isotropic Eliashberg theory in r2SCAN gives CaRuSi in No. 129 a superconducting temperature by isotropic Eliashberg theory of 0.0 K.
isotropic Eliashberg theory in r2SCAN gives Sc$_{4}$CS$_{2}$ in No. 65 a superconducting temperature by isotropic Eliashberg theory of 0.0 K.
isotropic Eliashberg theory in r2SCAN gives Na$_{2}$Ba$_{3}$Pd in No. 65 a superconducting temperature by isotropic Eliashberg theory of 0.0 K.
isotropic Eliashberg theory in r2SCAN gives Cu$_{3}$AsS$_{4}$ in No. 215 a superconducting temperature by isotropic Eliashberg theory of 0.0 K.
isotropic Eliashberg theory in r2SCAN predicts that BiSc$_{3}$Se$_{2}$ in No. 15 has a superconducting temperature by isotropic Eliashberg theory of 1.6 K.
isotropic Eliashberg theory in r2SCAN gives FeSi-type PdGa a superconducting temperature by isotropic Eliashberg theory of 0.0 K.
isotropic Eliashberg theory in r2SCAN predicts that Zr$_{2}$As$_{3}$Se in No. 99 has a superconducting temperature by isotropic Eliashberg theory of 0.0 K.
isotropic Eliashberg theory in PBEsol gives InSb$_{2}$Te$_{4}$ in No. 166 a superconducting temperature by isotropic Eliashberg theory of 4.8 K.
isotropic Eliashberg theory in r2SCAN gives Ag$_{3}$Al$_{5}$ in No. 8 a superconducting temperature by isotropic Eliashberg theory of 0.0 K.
isotropic Eliashberg theory in r2SCAN gives In4PS3 in I4/mmm a superconducting temperature by isotropic Eliashberg theory of 9.4 K.
isotropic Eliashberg theory in PBEsol gives CaPd$_{4}$P$_{2}$ in No. 136 a superconducting temperature by isotropic Eliashberg theory of 0.8 K.
Eliashberg theory (on r2SCAN's linear response, with PBEsol's spin-orbit correction) gives Nb5W3 in Im-3m (spin-orbit: if heavy) a superconducting temperature by isotropic Eliashberg theory of 2.9 K, a superconducting temperature by anisotropic Eliashberg theory in r2SCAN, with any correction for spin-orbit coupling of 3.2 K, an electron-phonon coupling λ of 0.63, a logarithmic mean energy of the phonons that couple in r2SCAN, with any correction for spin-orbit coupling of 15.2 meV, a Sommerfeld coefficient γ in r2SCAN, with any correction for spin-orbit coupling of 28.92 mJ/(mol K²) and a London penetration depth without defects in r2SCAN, with any correction for spin-orbit coupling of 32 nm.
isotropic Eliashberg theory in r2SCAN predicts that YZr4N4 in C2/m (spin-orbit: if heavy) has a superconducting temperature by isotropic Eliashberg theory of 7.9 K.
Eliashberg theory (on r2SCAN's linear response, with PBEsol's spin-orbit correction) predicts that Ta$_{2}$W$_{3}$Re$_{2}$ in No. 139 (spin-orbit: if heavy) has a superconducting temperature by isotropic Eliashberg theory of 1.1 K, a superconducting temperature by anisotropic Eliashberg theory in r2SCAN, with any correction for spin-orbit coupling of 2.4 K, an electron-phonon coupling λ of 0.48, a logarithmic mean energy of the phonons that couple in r2SCAN, with any correction for spin-orbit coupling of 17.2 meV, a Sommerfeld coefficient γ in r2SCAN, with any correction for spin-orbit coupling of 11.67 mJ/(mol K²) and a London penetration depth without defects in r2SCAN, with any correction for spin-orbit coupling of 59 nm.
isotropic Eliashberg theory in r2SCAN predicts that Y$_{3}$HgS in No. 62 has a superconducting temperature by isotropic Eliashberg theory of 0.0 K.
isotropic Eliashberg theory in r2SCAN gives Pt$_{2}$Ge in No. 139 a superconducting temperature by isotropic Eliashberg theory of 0.0 K.
isotropic Eliashberg theory in r2SCAN gives Y$_{3}$Se$_{2}$S$_{2}$ in No. 12 a superconducting temperature by isotropic Eliashberg theory of 0.0 K.
isotropic Eliashberg theory in r2SCAN gives Sc$_{4}$Ga$_{3}$Sn in No. 44 a superconducting temperature by isotropic Eliashberg theory of 0.0 K.
isotropic Eliashberg theory in r2SCAN gives Zr$_{3}$ZnN in No. 63 a superconducting temperature by isotropic Eliashberg theory of 1.5 K.
isotropic Eliashberg theory in r2SCAN predicts that Sc$_{4}$BSe$_{3}$ in No. 65 has a superconducting temperature by isotropic Eliashberg theory of 0.0 K.
isotropic Eliashberg theory in r2SCAN gives Sc5N4 in R-3m a superconducting temperature by isotropic Eliashberg theory of 0.0 K.
isotropic Eliashberg theory in r2SCAN gives B19 MoRh in Pmma a superconducting temperature by isotropic Eliashberg theory of 3.8 K. In the lab, MoRh (A3, P63/mmc) shows a superconducting temperature of 1.97 K.
isotropic Eliashberg theory in PBEsol gives Pt in No. 225 a superconducting temperature by isotropic Eliashberg theory of 0.7 K. When Pt (Fm-3m) is measured, the superconducting temperature is 0.0019 K (only powdered Pt superconducts).
isotropic Eliashberg theory in PBEsol gives La$_{3}$ZnO in No. 74 a superconducting temperature by isotropic Eliashberg theory of 0.5 K.
isotropic Eliashberg theory in r2SCAN gives ordered TbSe$_{0.5}$S$_{0.5}$ in No. 160 a superconducting temperature by isotropic Eliashberg theory of 0.0 K.
isotropic Eliashberg theory in PBEsol predicts that ScZrRu$_{2}$ in No. 225 has a superconducting temperature by isotropic Eliashberg theory of 0.0 K.
isotropic Eliashberg theory in PBEsol predicts that Ho$_{2}$NiSi in No. 38 has a superconducting temperature by isotropic Eliashberg theory of 0.2 K.
isotropic Eliashberg theory in r2SCAN predicts that ErPtGe in Pnma has a superconducting temperature by isotropic Eliashberg theory of 0.9 K.
isotropic Eliashberg theory in r2SCAN gives Ti$_{4}$AlC$_{3}$ in No. 194 a superconducting temperature by isotropic Eliashberg theory of 0.0 K.
isotropic Eliashberg theory in r2SCAN gives Zr$_{2}$Ge in No. 140 a superconducting temperature by isotropic Eliashberg theory of 0.0 K.
isotropic Eliashberg theory in r2SCAN gives Nb$_{5}$Ga in No. 65 a superconducting temperature by isotropic Eliashberg theory of 6.2 K.
isotropic Eliashberg theory in r2SCAN gives TiNbAlC in No. 164 a superconducting temperature by isotropic Eliashberg theory of 0.0 K.